Computed values

MgHg4S3Se2 (space group R3m, rhombohedral)
functional: r²SCAN
elastic constant C44: 13.03 GPa
Poisson's ratio (Hill average): 0.374
longitudinal speed of sound in a polycrystal: 3.328 km/s
transverse speed of sound in a polycrystal: 1.490 km/s
elastic Debye temperature: 167.5 K

Pb4HgS4Te (space group I4/m, tetragonal)
functional: MACE-MPA-0 (machine-learned potential)
elastic constant C44: 8.90 GPa
Poisson's ratio (Hill average): 0.172
longitudinal speed of sound in a polycrystal: 2.149 km/s
transverse speed of sound in a polycrystal: 1.352 km/s
elastic Debye temperature: 142.1 K

Cd2HgZn2Se5 (space group R3m, rhombohedral)
functional: SevenNet-l3i5 (machine-learned potential)
elastic constant C44: 13.66 GPa
Poisson's ratio (Hill average): 0.350
longitudinal speed of sound in a polycrystal: 3.473 km/s
transverse speed of sound in a polycrystal: 1.670 km/s
elastic Debye temperature: 185.1 K

CsRbRuCl4Br2 (space group I-4m2, tetragonal)
functional: PET-OMat-S (machine-learned potential)
elastic constant C44: 6.70 GPa
Poisson's ratio (Hill average): 0.273
longitudinal speed of sound in a polycrystal: 2.149 km/s
transverse speed of sound in a polycrystal: 1.200 km/s
elastic Debye temperature: 124.7 K

InAl4PSb4 (space group I-4, tetragonal), at a pressure of 1 GPa
functional: PET-OMat-S (machine-learned potential)
elastic constant C44: 36.94 GPa
Poisson's ratio (Hill average): 0.284
longitudinal speed of sound in a polycrystal: 4.657 km/s
transverse speed of sound in a polycrystal: 2.556 km/s
elastic Debye temperature: 277.9 K

Zr2NiGa3 (space group R-3m, rhombohedral)
functional: PET-OMat-S (machine-learned potential)
elastic constant C44: 75.97 GPa
Poisson's ratio (Hill average): 0.246
longitudinal speed of sound in a polycrystal: 5.389 km/s
transverse speed of sound in a polycrystal: 3.129 km/s
elastic Debye temperature: 406.6 K

CaPd4O8 (space group R-3m)
functional: PET-OMat-S (machine-learned potential)
elastic constant C44: 25.29 GPa
Poisson's ratio (Hill average): 0.315
longitudinal speed of sound in a polycrystal: 4.881 km/s
transverse speed of sound in a polycrystal: 2.536 km/s
elastic Debye temperature: 346.2 K

Au3Ni5 (space group I-4m2)
functional: MACE-MPA-0 (machine-learned potential)
elastic constant C44: 73.99 GPa
Poisson's ratio (Hill average): 0.346
longitudinal speed of sound in a polycrystal: 4.155 km/s
transverse speed of sound in a polycrystal: 2.016 km/s
elastic Debye temperature: 282.7 K

Nb2VMo (space group P4/mmm, tetragonal)
functional: MACE-MPA-0 (machine-learned potential)
elastic constant C44: 13.20 GPa
Poisson's ratio (Hill average): 0.409
longitudinal speed of sound in a polycrystal: 5.303 km/s
transverse speed of sound in a polycrystal: 2.080 km/s
elastic Debye temperature: 276.1 K

BaZrV2O8 (space group P-3m1, trigonal)
functional: PET-OMat-S (machine-learned potential)
elastic constant C44: 27.22 GPa
Poisson's ratio (Hill average): 0.311
longitudinal speed of sound in a polycrystal: 5.218 km/s
transverse speed of sound in a polycrystal: 2.730 km/s
elastic Debye temperature: 350.5 K

OsIn3 (space group P42/mnm)
functional: SevenNet-0 (machine-learned potential)
elastic constant C44: 17.75 GPa
Poisson's ratio (Hill average): 0.407
longitudinal speed of sound in a polycrystal: 3.265 km/s
transverse speed of sound in a polycrystal: 1.295 km/s
elastic Debye temperature: 153.1 K

ZrCo2P2 (space group I4/mmm)
functional: MACE-MPA-0 (machine-learned potential)
elastic constant C44: 77.17 GPa
Poisson's ratio (Hill average): 0.326
longitudinal speed of sound in a polycrystal: 6.558 km/s
transverse speed of sound in a polycrystal: 3.334 km/s
elastic Debye temperature: 477.2 K